Calculated properties

According to r²SCAN+rVV10, the etch step CF4(g) → CF2 (on 1 O) + 2 F (each on 1 Al), with the surface's O-Al formed, and O-Al parted (CF4 breaking its C-F bond) on bare α-Al2O3(0001) (1.37 nm² cell) has a fluorine-carbon distance in the transition-state geometry, for the bond that breaks of 2.37 angstrom and a lower limit of the imaginary vibrational frequency at the transition state of 174 1/cm.